Computed values

1. Ti$_{2}$Ni$_{3}$ intermetallic (space group Cmcm, no. 63), (001) surface plane, 4.3 Å film: GGA-PBEsol surface formation energy 2.0 J m⁻²
2. BaSr2Cu (space group R3m), Hf substituting for Sr (site 1 of 2), 1 in 14: HSE density of states within about 0.4 eV of the Fermi energy 0.928 states/eV per atom